First-principles data

K3Ce3PuS8 [R-3m] / r²SCAN+rVV10 / magnetisation 0.19 T / spin polarisation at Fermi level 100 %